Compound & Space group & Functional & Result \\
\hline
W$_{2}$AuP$_{3}$ & P$\bar{6}$m2 & r2SCAN+rVV10 & net moment 0.00 μB/atom \\
BeAl$_{2}$Sn$_{2}$N$_{4}$ & Pmn2$_{1}$ & r2SCAN+rVV10 & volume 13.0 Å³/atom \\
In$_{2}$RuTaO$_{8}$ & P2/c & r2SCAN meta-GGA & density 7.45 g/cm³; cohesive energy 5.48 eV/atom \\
SrMn(CO3)2 & P21 & r2SCAN+U & largest atomic moment 4.23 μB; magnetisation 0.00 T; lead of parallel spins over the best other order -4 meV per magnetic atom \\